Simulation summary

1. Hf2Ge (I4/mcm): r²SCAN ΔHf -0.7 eV per atom
2. Mo2AsP (Pmc21): r²SCAN ΔHf -0.4 eV per atom
3. HfNb2VN4 (P3m1): HSE06 ΔHf -1.3 eV per atom
4. Ga5N2Sb3 (Imm2): SOGGA ΔHf -0.1 eV per atom
5. LiSbO2 (C2/c): MACE-MPA-0 (machine-learned potential) ΔHf -1.8 eV per atom
6. VMo2C2 (R-3m): r2SCAN+D3(BJ) ΔHf -0.3 eV per atom
7. LiGaSbH (P3m1): r²SCAN ΔHf -0.2 eV per atom
8. Bi2HgMgLi2 (P-4m2): LDA ΔHf -0.3 eV per atom